formula; case; functional; remark; result
Al(CH3CH(CH2)CH3)3* → Al(CH3CH(CH2)CH3)2* + CH3CH(CH2)CH3* on the mixed Al/Ni-terminated (110) surface of NiAl with 6.1 Cl/nm² preadsorbed; cell cross-section 1.64 nm^2; rev-vdW-DF2; "this method missed its lab check on clean surfaces' barriers; the saddle has no imaginary mode on a rigid slab; the layer rearranges into a higher form than its reference, and a lower one may exist; the search may have missed a lower arrangement of the layer; the saddle is mainly another motion than the bond's breaking"; energy of the transition state relative to the gas-phase reactant -0.69 eV
reaction MoCp2Cl2* → Mo(cyclo[CCHCHCHCH])CpCl2* + H* on Mo(110) precovered with 9.1 NH per nm²; cell cross-section 1.75 nm^2; r²SCAN+rVV10//rev-vdW-DF2; "the same calculation in rev-vdW-DF2 missed its lab check on clean surfaces' barriers; the layer has a lower arrangement that the search missed; the layer rearranges into a higher form than its reference, and a lower one may exist; the barrier may be too low, as DFT didn't follow the whole path; any barrier to entering the layer is left out"; energy of the transition state relative to the gas-phase reactant -1.64 eV
Cu(hfac)(cod)(ads) → Cu(cyclo[CH2CH2CHCHCH2CHCHCH])(hfac)(ads) + H(ads) on Al-terminated θ-CuAl2(001) bearing 3.8 CH3 per square nanometre; 1.83 nm² cell, cod: 1,5-cyclooctadiene, hfac: hexafluoroacetylacetonate; RPBE//rev-vdW-DF2; "the surface itself rearranges; the search may have missed a lower arrangement of the layer"; energy of the transition state relative to the gas-phase reactant 1.47 eV
reaction Ni(CH2CHCH2)(Cp)* → Ni(Cp)* + CH2CHCH2* on Ni-terminated δ-Ni2Si(100) (axes b < a < c) precovered with 2.9 N(CH3)2 per nm²; cell cross-section 1.05 nm^2; rev-vdW-DF2; "this method missed its lab check on clean surfaces' barriers; the surface itself rearranges; the layer rearranges into a higher form than its reference, and a lower one may exist"; energy of the transition state relative to the gas-phase reactant -0.58 eV
reaction Ni(tmeda)Cl2* → Ni(CH3N(CH2)CH2CH2N(CH3)CH3)Cl2* + H* on Ni/Si-terminated NiSi(111) precovered with 3.9 I per nm²; 1.54 nm² cell, tmeda: tetramethylethylenediamine; r²SCAN+rVV10//rev-vdW-DF2; "the same calculation in rev-vdW-DF2 missed its lab check on clean surfaces' barriers; the barrier may be too high, as the path starts above the reactants' lowest state; the barrier may be too low, as DFT didn't follow the whole path; any barrier to entering the layer is left out; may be bound too weakly, as this method favours another spin"; energy of the transition state relative to the gas-phase reactant 0.70 eV
the reaction Rh(acac)(cod)* → Rh(acac)* + cod* on Rh(211) precovered with 11.2 B per nm²; 1.78 nm² cell, acac: acetylacetonate, cod: 1,5-cyclooctadiene; r²SCAN+rVV10//rev-vdW-DF2; "the same calculation in rev-vdW-DF2 missed its lab check on clean surfaces' barriers; the barrier may be far too high, as the path may not begin at the reactant's lowest pose; DFT didn't follow the whole path; the slab's lower magnetic state isn't used"; energy of the transition state relative to the gas-phase reactant -2.76 eV
the reaction Ru(CH2CHCHCH2)(PhEt)* → Ru(CH2CHCHCH2)* + PhEt* on Ru(0001) precovered with 7.5 O per nm²; 1.59 nm² cell, PhEt: ethylbenzene; rev-vdW-DF2; "this method missed its lab check on clean surfaces' barriers; the saddle is mainly another motion than the bond's breaking"; "energy of the transition state relative to the gas-phase reactant -2.37 eV; energy of the transition state less that on the clean surface, both relative to the gas 0.90 eV"
dissociation of adsorbed HCHO into adsorbed HCO and H on Cl-precovered Ir(111) (7.8 Cl atoms per nm²); cell cross-section 1.03 nm^2; RPBE//rev-vdW-DF2; "the layer rearranges into a higher form than its reference, and a lower one may exist; the search may have missed a lower arrangement of the layer; any barrier to entering the layer is left out"; energy of the transition state relative to the gas-phase reactant 1.04 eV